Computed values

| Crystal | System | Method | Remark | Result |
|---|---|---|---|---|
| Ru(CO)3* → Ru(CO)2* + CO* on Ru(0001) | - | rev-vdW-DF2 | this method puts whole depositions too far uphill | surface reaction energy ΔE, each adsorbate in its own cell -0.11 eV |
| reaction H2* → 2 H* on Si-terminated HfSi(210) (axes b < c < a) | - | RPBE//rev-vdW-DF2 | not checked against measurements | surface reaction energy ΔE, each adsorbate in its own cell 0.03 eV |
| amorphous SiO2 surface bearing 4.1 OH groups per nm² | reaction O-H* + SiMe2(NMe2)2 → O-SiMe2(NMe2)* + HNMe2 (first ligand exchange), slab model with a 1.45 nm² lateral cell | rev-vdW-DF2//r2SCAN+rVV10 | not checked against measurements; one patch of a glass that a learned potential made; other bonds change too | reaction energy with both reactants and products at infinite separation -0.92 eV; product-complex energy relative to the separated reactants (products adsorbed, not yet desorbed) -1.69 eV; ΔE_des of the gaseous product 0.77 eV |
| OH-terminated a-WO3 (4.1 OH/nm²) as a model for tungsten native oxide | reaction Hf(OiPr)4 → Hf(OiPr)3* + OiPr* (Hf(OiPr)4 = tetraisopropoxohafnium), 1.46 nm² of surface per supercell | HSE06-D3(BJ)//r2SCAN+rVV10 | not checked against measurements; one patch of a glass that a learned potential made | reaction energy before product desorption, relative to the separated reactants -1.72 eV |